the reaction Ru(C6H6)(chd)* → Ru(cyclo[CCHCHCHCHCH])(chd)* + H* on Ru(0001) precovered with 2.5 CN per nm² (1.59 nm² cell, chd: 1,3-cyclohexadiene) was studied in harmonic transition-state theory on r²SCAN+rVV10//rev-vdW-DF2 (remark: the same calculation in rev-vdW-DF2 missed its lab check on clean surfaces' barriers; any barrier to entering the layer is left out), where its base-10 logarithm of the reaction probability per incident gas molecule at 300 °C, if not blocked by the layer equals 0.0.
the reaction Mo(N(CH3)2)4* → Mo(N(CH3)2)3* + N(CH3)2* on Mo(110) precovered with 9.1 NH per nm² (periodic surface cell of 1.75 square nanometres) was studied in harmonic transition-state theory on rev-vdW-DF2 (remark: this method missed its lab check on clean surfaces' barriers; the barrier may be too high, as the path starts above the reactants' lowest state; the layer rearranges into a higher form than its reference, and a lower one may exist; may be too fast, as any rise to the separated fragments isn't counted), where its base-10 logarithm of the reaction probability per incident gas molecule at 300 °C, if not blocked by the layer equals -6.0.